First-principles data

Formula, Symmetry, Case, Theory, Result
AgGaSeTe(010) surface, Cc, 4.3 Å thin film, PET-OMAD-S (machine-learned potential), surface formation energy 0.3 J/m2
gallium arsenide, -, "film, in (110) orientation,, t ≈ 8 Å, outermost As atoms replaced with P", GGA-PBEsol, mean nearest-neighbour distance 2.378 Å; height difference Δz between the highest and lowest atoms 6.188 Å; separation between a replacement atom and the closest atom in the rest of the thin film 2.359 Å